Computed values

| crystal | symmetry | case | functional | result | measured |
|---|---|---|---|---|---|
| AgBr5Cl4 | I4/m | - | r²SCAN+rVV10 | formation enthalpy -0.1 eV atom⁻¹ | - |
| Ag2ICl | P3m1 | - | DD-RSH-CAM with spin-orbit coupling | calculated band gap Eg 3.0 eV | - |
| LiBeF3 | C2/c | - | r²SCAN+rVV10 | formation enthalpy -3.4 eV atom⁻¹ | LiBeF3 (phase not stated): formation enthalpy = -394.5 kcal/mol (298 K) |
| Li4IrGe | Immm | - | DFT (r2SCAN) | D_calc 5.96 g cm⁻³; energy above the convex hull of competing phases 26 meV atom⁻¹; D(EF) 0.28 per eV per atom | - |
| Li4CdP2 | R3m | - | r²SCAN+rVV10 with independent particles and r²SCAN+rVV10's gap, at long wavelengths | independent-particle birefringence Δn in the long-wavelength limit 0.136; static refractive index in the independent-particle approximation 2.94 | - |
| PdGe2Se4 | P2/m | - | derived from perturbation theory for the dielectric response (r²SCAN) | Δn (in-plane) 0.368 | - |
| Sc2Tc | I4/mmm | - | DFT (PBEsol) | ω_log 12.6 meV; clean-limit London penetration depth 61 nm; clean-limit coherence length 50 nm; superconducting gap variation over the Fermi surface 57 %; λ⟨ω²⟩ 214 meV² | - |
| Li5Pt3Sb3 | I-4m2 | wavelength: 633, thickness: 10 | DFT (PBEsol) | a* value 35; b* value 28; chroma 45; solar-weighted absorptance of a planar surface 33 %; T_vis (daylight, 10 nm thick film) 77 %; width of the hyperbolic energy window 0.00 eV | - |